First-principles data

| Crystal | Space group | Case | Theory | Density of states within about 0.4 eV of the Fermi energy [states/eV per atom] |
|---|---|---|---|---|
| ZrPtNi3Pd | Cm | Cm-ordered, unlike-pair fraction 42% | HSE06 hybrid DFT | 0.533 |